Calculated properties

[DFT (PBEsol)] YGaSe2H2 in Pmm2: lattice parameter a = 3.639 angstrom, cell parameter along the c axis = 6.460 angstrom, ρ = 5.787 g/cm3